r²SCAN gives an As dopant on an O site in monoclinic gallium oxide (charge state -1, at the O site coordinated by 3 Ga at 1.84–1.94 Å) a ⟨q_Bader⟩ over 3 O atoms at 3.2 Å from the defect centre of -1.31 e, a net atomic charge from Bader analysis for one Ga atom 3.2 Å from the center of the defect of 1.99 e, a net atomic charge from Bader analysis for one O atom 3.3 Å from the center of the defect of -1.29 e, a net atomic charge from Bader analysis for one O atom 3.4 Å from the center of the defect of -1.31 e and a ⟨q_Bader⟩ over 2 O atoms at 4.8 Å from the defect centre of -1.30 e.

ωB97M-V//r²SCAN+rVV10 predicts that the reaction C5H7O2* + H2 → Hacac + H* at a full inhibitor layer of acetylacetone (enol) (bound by Hacac + OH* → C5H7O2* + H2O; 2.0 per nm²) on amorphous TiO2 with 4.1 OH per nm² (1.46 nm² cell) (remark: r2SCAN+rVV10 missed its lab check on layers' densities and losses; one patch of a glass that a learned potential made) has a transition-state energy relative to the adsorbed state of 1.84 eV, an E_TS − E(separated reactants) of 1.68 eV, an energy change of reaction from isolated reactants to adsorbed products of 1.53 eV, a reaction energy from the separated reactants to the separated products of 2.17 eV and an energy cost of desorbing the volatile by-product of 0.63 eV.

ωB97X-D3(BJ) predicts that the reactant complex of the gas-phase reaction Ru(chd)(CO)2 + Si(NH2)(OSiH3)3 → RuH(NHSi(OSiH3)3)(chd)(CO)2 (singlet; second reactant: a molecular model of an amino group on oxide; surface modeled: silicon oxynitride; chd: 1,3-cyclohexadiene) has a ΔS(298 K, 1 bar) relative to separated reactants of -225.2 J/(mol K), a length of the additional Ru-Si bond between the two reactants of 2.39 Å, a Mayer bond order of the additional Ru–Si bond between the two reactants of 0.73, a length of the additional Ru-H bond between the two reactants of 1.64 Å, a Mayer bond order of the additional Ru–H bond between the two reactants of 0.56 and a sum of Hirshfeld charges on the atoms of the first reactant of 0.20 e.

DD-PBE0 on r²SCAN geometries predicts that an extra Mg atom in amorphous MgAl2O4 (charge 0, mean over cells' lowest sites) (remark: not checked against measurements; a learned potential made the glass) has a solution energy relative to an isolated Mg atom of -0.32 eV.

r²SCAN gives an ordered alloy with B substituting for 1 of 8 Al atoms in aluminum nitride (No. 186) (B4 parent lattice, cell formula Al7BN8, cell symmetry P3m1, total charge 0, shear plane (10-10), shear direction [-12-10], all other stresses zero) a strain energy at 12.6% shear strain of 63.5 meV atom⁻¹.

optB88-vdW//r²SCAN+rVV10 predicts that the reaction Ru(C6H6)(chd·H)* + H2 → RuH(C6H6)* + chd·H2 on methylated amorphous SiO2 (a model of SiOCH), with 2.8 Si-CH3 and 1.4 OH per nm², carrying the product of O-H* + Ru(C6H6)(chd) → O-Ru(C6H6)(chd·H)* (1.45 nm² cell) (remark: not checked against measurements; one patch of a glass that a learned potential made; the slab may have a lower form) has an energy change of reaction from isolated reactants to adsorbed products of -0.48 eV, a reaction energy from the separated reactants to the separated products of 1.00 eV, a ΔE, separated reactants → separated products, annealed surface of 0.77 eV and an energy cost of desorbing the volatile by-product of 1.48 eV.

ωB97M-V//ωB97X-D3(BJ) gives gaseous Sn(O2CH)2 (name: bis(formato)tin) a ΔE_relax (cation, neutral geometry → cation geometry) of -0.47 eV.

HISS gives the Au–In complex (Au_Si–In_Si) in silicon (total magnetic moment 1 μB for q = +1 and 2 μB for q = 0) (remark: the spin is unsure; the carrier changes its orbital on the way; such barriers missed their lab check, and real ones can be far lower) a Marcus barrier for hole capture in charge state 0 of 0.06 eV.

scalar-relativistic MP2 gives an isolated pair of neutral I and Pt atoms (lowest electronic state found, head-on collision, by centre-of-mass energy) (remark: not checked against measurements; lacks spin-orbit coupling, which matters here) a minimum approach distance at an energy of 1 eV of 1.923 Å, a minimum approach distance at an energy of 3 eV of 1.856 Å, a minimum approach distance at an energy of 10 eV of 1.712 Å, a minimum approach distance at an energy of 30 eV of 1.522 Å and a minimum approach distance at an energy of 100 eV of 1.271 Å.

DD-PBE0 on HSE06 geometries gives an Al dopant on a Hf site in baddeleyite-type hafnium oxide (q = 0, S = 1/2, approximately C1 symmetry) (remark: a lower, rearranged state exists) a total net spin on aluminum atoms of -0.01 electrons, a total net spin on hafnium atoms of -0.02 electrons and a total net spin on oxygen atoms of 1.03 electrons.

HSE06-D3(BJ)//r²SCAN+rVV10 gives the reaction SiCl4(g) → SiCl3* + Cl* (dissociative adsorption; SiCl3 goes to the Ge atom and Cl to the Si atom) at neighbouring atoms of two dimers in one row (bare Si and bare Ge) on 2×1-reconstructed Si(001), otherwise H-terminated (2.36 nm² surface cell) (remark: r2SCAN+rVV10 missed its lab check on barriers) a forward reaction barrier from the adsorbed state of 0.35 eV, a saddle-point energy relative to the separated reactants of -0.14 eV, an activation energy of the reverse reaction of 2.60 eV and an overall activation energy, largest rise from any state to a later one of 0.35 eV.

harmonic transition-state theory on RPBE//rev-vdW-DF2 predicts that the reaction Ta(NH2)(HF)* → Ta(NH2)* + HF* on N-terminated ε-TaN(10-11) (remark: freeing the products takes more than this barrier; a reactant or product has no intact minimum) has a decadic logarithm of the forward rate coefficient in s⁻¹ at 200 °C of 11.4, a decadic logarithm of the forward rate coefficient in s⁻¹ at 300 °C of 11.7 and a decadic logarithm of the forward rate coefficient in s⁻¹ at 400 °C of 11.9.

GGA-PBEsol predicts that non-polar orthorhombic (Pbcn) Hf0.5Zr0.5O2 with Ti on 6.25% of the cation sites (clamped to the polar phase's (001) plane at 0% biaxial strain, in its own lowest orientation, one quasi-random Hf15Zr15Ti2O64 cell) (remark: not checked against measurements) has an energy referenced to the polar Pca21 film of 80.7 meV per formula unit.

harmonic transition-state theory on r²SCAN+rVV10//rev-vdW-DF2 gives the reaction MoCl4* + B* → MoCl3* + BCl* on the Mo(110) surface (remark: the same calculation in rev-vdW-DF2 missed its lab check on barriers; further bonds break past the saddle) a common logarithm of the rate constant of the forward reaction in s⁻¹ per site, at 200 °C and unit coverages of 1.6, a common logarithm of the rate constant of the forward reaction in s⁻¹ per site, at 300 °C and unit coverages of 3.6, a common logarithm of the rate constant of the forward reaction in s⁻¹ per site, at 400 °C and unit coverages of 5.0 and a log10 of the backward rate constant in site⁻¹ s⁻¹ at 300 °C and unit coverages of 12.5.

HSE gives the H–H complex (H_i–H_i) in 2H-molybdenum disulfide (No. 194) (2H polytype, at the measured lattice, charge 0, Ci symmetry, local vibrational mode: the 2nd highest of 4, mainly a rattling of the whole H2 molecule) an ω_harm of 710 1/cm.

r²SCAN predicts that a Ga atom (bonded to 5 O; to 6 O without the defect; 2.47 Å from the defect) at interstitial H (charge -1; as a hydroxyl; nearest metals Ga at 2.5 Å, In at 2.5 Å, Ga at 2.5 Å, Ga at 2.8 Å and In at 2.9 Å) in amorphous InGaO_x (In/Ga = 1/5) (remark: not checked against measurements; a learned potential made the glass; metals trap two of the electrons, and in HSE06 such forms are almost never as stable as charge +1; without the cell's charged background, about 0.2 eV higher per unit of positive charge; with the core hole its sign may differ) has a ΔE_B(Ga 1s, initial state) with respect to the pristine-film Ga average of -0.20 eV and an initial-state ΔBE(Ga 1s) vs. the same atom without the defect of 0.03 eV.

r²SCAN+rVV10 gives a fully strained (unrelaxed in-plane) epitaxial Au layer on Pt(111) (remark: this method missed its lab check on wetting; the slab's magnetism may be an artefact) an energy per atom to add ML 1, referenced to strain-free bulk metal (negative if wetting) of -0.28 eV, a per-atom energy of added monolayer 2 with the unstrained bulk metal as zero of -0.04 eV, a per-atom energy of added monolayer 3 with the unstrained bulk metal as zero of 0.04 eV, a surface energy change Δγ at 1 ML, with the film metal referenced to its bulk of -0.67 J/m2, an E_b per atom at 1 ML vs. free atoms (positive = bound) of 4.10 eV and an energy change per atom on swapping the first monolayer with the substrate's outermost layer of 0.29 eV.

RPBE on rescaled r²SCAN geometries gives a freestanding [110]-oriented nanowire, 1.46 nm in diameter, of nickel monoaluminide (No. 221) (58 atoms per unit cell, composition Al29Ni29, T = 300 K, transport along the wire axis) (remark: not checked against measurements; a slightly lower magnetic state may exist) a ballistic conductance G_b of 13.7 G₀, a specific ballistic conductance G_b/A of 0.608 ×10¹⁵ S/m², a ballistic conductance per area normalized to the bulk value of 0.609 and an electrical conductivity normalized to the bulk value for the same constant relaxation time of 0.347.

TASK on r²SCAN geometries predicts that Si3Ge (P-4m2) doped with antimony to 3.8×10²⁰ cm⁻³ (3.12% of the germanium sites) (ordered alloy supercell, periodic charge-neutral doping, pristine r2SCAN lattice constants, SOC not included) (remark: the same calculation in HSE06 missed its lab check) has an optical effective mass of the undoped host in the rigid-band approximation at the same electron concentration of 0.433 m_0 and an unscreened plasmon energy of the undoped host at matched electron density in the rigid-band approximation (RBA) of 1.10 eV.

harmonic transition-state theory on RPBE//rev-vdW-DF2 predicts that F atom transfer from adsorbed SiFI to the Si-terminated TaSi2(10-12) surface, leaving SiI* (remark: the surface itself rearranges) has a decadic logarithm of the forward rate coefficient in s⁻¹ at 200 °C of 8.8, a decadic logarithm of the forward rate coefficient in s⁻¹ at 300 °C of 9.4, a decadic logarithm of the forward rate coefficient in s⁻¹ at 400 °C of 9.8 and a log10 of the backward rate constant in site⁻¹ s⁻¹ at 300 °C and unit coverages of 5.3.

r²SCAN gives a Zn atom (bonded to 4 O at 1.93 to 2.01 Å) in amorphous InGaZnO4 of low density (5.53 g/cm³) (defect-free, quenched sample 4) (remark: such values missed their lab check; a learned potential made the glass) a ⁶⁷Zn NQCC (C_Q) of -17.3 MHz and an EFG tensor asymmetry of 0.79.

PBEsol on rescaled r²SCAN geometries gives a freestanding [110]-oriented nanowire, 1.01 nm in diameter, of cobalt disilicide (No. 225) (24 atoms per unit cell, composition Co8Si16, T = 300 K, transport along the wire axis) (remark: not checked against measurements; the k-mesh may miscount a channel; run without spin, though it may be magnetic) a ballistic quantum conductance at ΔE_F = -0.2 eV of 6.72 G₀, a ballistic quantum conductance at ΔE_F = -0.1 eV of 5.71 G₀, a ballistic quantum conductance at ΔE_F = +0.1 eV of 5.95 G₀ and a ballistic quantum conductance at ΔE_F = +0.2 eV of 5.60 G₀.

r²SCAN predicts that InGaZnO4 (R3m) doped with titanium to 7.7×10²⁰ atoms/cm³ (6.25% of the indium sites) (crystalline, Ga and Zn in distinct layers, ordered neutral dopants, lattice constants fixed at pristine r2SCAN values, SOC neglected) (remark: not checked against measurements) has a Fermi level position above the conduction band edge of the undoped host in the rigid-band approximation (RBA) at the same electron count of 1.000 eV and a g(E_F) of the undoped host in the rigid-band model at equal electron concentration of 1.5e+21 per eV per cm³.

HSE predicts that substitutional Zn on an Al site near the amorphous Al2O3/amorphous InGaZn4O7 interface (distance to interface 1 = 5.2 Å, in a-Al2O3, O coordination number 4) (remark: one site in one model) has a total spin magnetic moment (q = +1) of 0.00 Bohr magnetons, a shortest bond length of the Zn atom, to O, charge state +1 of 1.853 Å and a partial charge of the zinc atom from intrinsic atomic orbitals, charge state +1 of 1.55 e.